Simulation summary

| formula | space group | theory | lattice constant a [Å] | lattice parameter b [Å] | cell length c [Å] | mass per unit volume [g cm⁻³] | ⟨d_NN⟩ [Å] |
|---|---|---|---|---|---|---|---|
| CuAgNiCo | Pmm2, no. 25 | r²SCAN | 2.595 | 4.371 | 4.470 | 9.464 | 2.525 |